Simulation summary

Calculations on a Si vacancy with added 3 H near the interface of SiO2 on the polar faces of 4H-SiC (0.7 Å into the 4H-SiC from its (0001) silicon-face interface with SiO₂ (interface 1)) with HSE06 (remark: one site in one model; this method missed its lab check) yield a transition level above valence band of 4H-SiC (0/-1) of 1.62 eV.